DFT results

MgHgTe₂ (I4̄2d), Vac_Te, in the growth limit that most favours this defect
functional: r²SCAN+rVV10 with HSE06 band edges
formation energy ΔEf with the Fermi level at the center of the bandgap: 1.79 eV

chalcopyrite GaAlN₂, (110) surface, GaAlN₂-terminated, with GaAlN₂ beneath
functional: r2SCAN
change in distance of the outermost N atoms from the slab midplane on relaxation: 0.00 Å
change in distance of the outermost Al atoms from the slab midplane on relaxation: -0.20 Å
change in distance of the outermost Ga atoms from the slab midplane on relaxation: -0.20 Å

Si₂N₂O (Cmc2₁), O_N-Vac_N associate
functional: HSE06
(2+/0) defect level above the top of the valence band: 1.97 eV
(2+/0) defect level below the bottom of the conduction band: 4.64 eV
(0/1-) defect level above the top of the valence band: 5.26 eV
(0/1-) defect level below the bottom of the conduction band: 1.35 eV
(1-/2-) defect level above the top of the valence band: 5.52 eV
(1-/2-) defect level below the bottom of the conduction band: 1.09 eV

CsCl-type RuSi, dilute In impurity
functional: r2SCAN
remark: it replaces Si; with a chemical potential of -1.3 eV for the replaced atom
enthalpy of solution from the pure element: 0.55 eV

AsS (Pbcn)
functional: r²SCAN+rVV10
E_exf: 26.4 meV/Å^2
energy per atom required to isolate a layer from the bulk: 114 meV atom⁻¹
IE (monolayer): 5.22 eV
monolayer electron affinity: 3.56 eV
vertical distance between the top and bottom atoms of a layer: 3.24 Å

InGaN₂ (I4̄2d), (110) surface, N-terminated, with InGa beneath, from the bulk band edges
functional: HSE06
ionisation energy: 6.03 eV

InGeTe₃ (R3̄), Br_Te, in the growth limit that most favours this defect
functional: r²SCAN+rVV10 with HSE06 band edges
E_form at the VBM (q = +1): -0.21 eV
E_form at the VBM (q = -1): 1.80 eV

Pd₃Be (Cmcm), (010) surface, Pd-terminated, with 2 Pd beneath
functional: r2SCAN
workfunction: 4.80 eV

MgNi₆Si₆ (P6/mmm), (101̄0) surface, terminated by 2 Si, with 4 Ni beneath and, on the other side, MgNi₂Si₂-terminated, with 2 Si beneath
functional: r2SCAN
γ_avg: 1.40 J m-2
mean tensile surface stress averaged over in-plane directions: 2.6 N/m

BaGaSbO₅ (C2/c), (100) surface, O-terminated, with O and BaGaSbO beneath
functional: r2SCAN
γ_surf: 0.82 J m-2

Ag10Si3S11 (P-1), interstitial Ag
functional: HSE06
(1+/0) defect level above the top of the valence band: 1.98 eV
(1+/0) defect level below the bottom of the conduction band: 0.03 eV

CaGa₂Se₄ (I422), Vac_Ga, in the growth limit that most favours this defect
functional: r²SCAN+rVV10 with HSE06 band edges
E_form at the VBM (q = +2): 1.15 eV
E_form at the VBM (q = +1): 1.53 eV
E_form at the VBM (q = -1): 3.18 eV
E_form at the VBM (q = -2): 4.14 eV
E_form at the VBM (q = -3): 5.83 eV